ordered Cd<sub>0.4</sub>Zn<sub>0.6</sub>S (space group #160)
functional: DFT (PBEsol)
lowest optical phonon at the zone centre (negative if imaginary): 32.67 cm⁻¹
mean lattice thermal conductivity at 300 K: 7.727 W/(m K)
lattice thermal conductivity across the c axis at 300 K: 8.918 W/(m K)
mean lattice thermal conductivity at 300 K with a single isotope of each element: 8.028 W/(m K)

Zn<sub>4</sub>BeSe<sub>3</sub>Te<sub>2</sub> (space group #44), -1% strain applied along the [010] axis
functional: DFT (PBEsol)
lowest optical phonon at the zone centre (negative if imaginary): 44.45 cm⁻¹

Ge<sub>4</sub>RuP<sub>4</sub> (space group #1), -3% (001) biaxial strain
functional: DFT (r2SCAN)
lowest optical phonon at the zone centre (negative if imaginary): 141.9 cm⁻¹

BiLiRb<sub>2</sub> (space group #63)
functional: hybrid DFT (HSE06)
lowest optical phonon at the zone centre (negative if imaginary): 38.93 cm⁻¹

Zr2Co2Au (space group Immm)
functional: DFT (PBEsol)
lowest optical phonon at the zone centre (negative if imaginary): 96.71 cm⁻¹

Ruddlesden-Popper ZrBa<sub>2</sub>O<sub>4</sub> (space group #139), +6.75% [110]/[001] shear strain
functional: DFT (PBEsol)
lowest optical phonon at the zone centre (negative if imaginary): 76.76 cm⁻¹

ordered Mg<sub>0.75</sub>Cd<sub>0.25</sub>O (space group #166)
functional: MACE-MPA-0 (machine-learned potential)
lowest optical phonon at the zone centre (negative if imaginary): 102.7 cm⁻¹

SnGe3Pb8 (space group P3m1)
functional: DFT (r2SCAN)
lowest optical phonon at the zone centre (negative if imaginary): 14.77 cm⁻¹

CoTi<sub>2</sub> (space group #139)
functional: DFT (PBEsol)
lowest optical phonon at the zone centre (negative if imaginary): 189.1 cm⁻¹

PtWHf<sub>2</sub> (space group #225)
functional: DFT (PBEsol)
lowest optical phonon at the zone centre (negative if imaginary): 134.4 cm⁻¹
electron-phonon coupling constant λ: 0.105
electrons' mean free path at 300 K: 23.16 nm

Sc2In2AlN5 (space group R-3m)
functional: hybrid DFT (HSE06)
lowest optical phonon at the zone centre (negative if imaginary): 97.16 cm⁻¹

LiO (space group #12), -1.2% strain applied along the [010] axis
functional: DFT (PBEsol)
lowest optical phonon at the zone centre (negative if imaginary): 217.2 cm⁻¹

Mo<sub>3</sub>Ta<sub>2</sub> (space group #166), in the V<sub>2</sub>Mo<sub>3</sub> lattice
functional: DFT (PBEsol)
lowest optical phonon at the zone centre (negative if imaginary): 186.6 cm⁻¹

Y2Hf2GeSi (space group P4mm)
functional: DFT (PBEsol)
lowest optical phonon at the zone centre (negative if imaginary): 105.1 cm⁻¹
resistivity from phonons at 300 K (in the basal plane): 43.98 μΩ cm
resistivity from phonons at 300 K (along c): 147.1 μΩ cm
electron-phonon coupling constant λ: 0.393
electrons' mean free path at 300 K: 3.496 nm

CdSnF6 (space group P312), on the lattice of MgSnF6
functional: DFT (PBEsol)
lowest optical phonon at the zone centre (negative if imaginary): 53.60 cm⁻¹
mean electronic relative permittivity: 2.558
long-wavelength refractive index (mean over directions): 1.599
birefringence (extraordinary less ordinary index): 0.008

InSr<sub>2</sub>KBr<sub>6</sub> (space group #146)
functional: MACE-MPA-0 (machine-learned potential)
lowest optical phonon at the zone centre (negative if imaginary): 40.32 cm⁻¹

GaRu<sub>2</sub>Ge (space group #225)
functional: hybrid DFT (HSE06)
lowest optical phonon at the zone centre (negative if imaginary): 190.7 cm⁻¹

NiCuRu<sub>2</sub> (space group #25)
functional: MACE-MPA-0 (machine-learned potential)
lowest optical phonon at the zone centre (negative if imaginary): 122.2 cm⁻¹

BaCu3In (space group I4mm)
functional: DFT (PBEsol)
lowest optical phonon at the zone centre (negative if imaginary): -35.41 cm⁻¹

TeSeO<sub>6</sub> (space group #148), +2.4% axial strain along [0001] at fixed cross-section
functional: DFT (r2SCAN)
lowest optical phonon at the zone centre (negative if imaginary): 223.9 cm⁻¹
mean electronic relative permittivity: 5.592
long-wavelength refractive index (mean over directions): 2.365

Mg<sub>4</sub>S<sub>2</sub>SeTe (space group #121)
functional: DFT (PBEsol)
lowest optical phonon at the zone centre (negative if imaginary): 83.63 cm⁻¹
mean electronic relative permittivity: 4.767
long-wavelength refractive index (mean over directions): 2.183
birefringence (extraordinary less ordinary index): 0.013

2H-Ag, +0.75% [11-20]/[0001] shear strain
functional: DFT (r2SCAN)
lowest optical phonon at the zone centre (negative if imaginary): 63.85 cm⁻¹

Sc2SeS (space group R-3m)
functional: hybrid DFT (HSE06)
lowest optical phonon at the zone centre (negative if imaginary): 165.0 cm⁻¹

Nb<sub>2</sub>Ba<sub>2</sub>O<sub>7</sub> (space group #12)
functional: DFT (r2SCAN)
lowest optical phonon at the zone centre (negative if imaginary): 56.26 cm⁻¹
mean lattice thermal conductivity at 300 K: 1.892 W/(m K)
mean lattice thermal conductivity at 300 K with a single isotope of each element: 1.893 W/(m K)